DFT results

With DFT (r2SCAN), we obtain for RhPt3Sb8 [R-3] a real part of the relative permittivity at 633 nm of 19 and an ε″(633 nm) of 29. Calculations on V₁₂NiGe₃ [Pmmm, orthorhombic] with DFT (r2SCAN) yield a ΔEf of -0.32 eV/atom.